InGaZnO4 with an amorphous structure, O atom (bonded to 1 Ga and 2 Zn; 2.93 Å from the defect) at interstitial H (charge -1; as H on metal; nearest metals Zn at 1.6 Å, In at 2.0 Å, Zn at 2.5 Å, Zn at 2.5 Å and Ga at 3.0 Å) by HSE06 on r²SCAN geometries (remark: such values missed their lab check; a learned potential made the glass; usually not the lowest form at this charge; the sign means little, as η is near 1) -> ¹⁷O quadrupolar coupling constant C_Q -3.68 MHz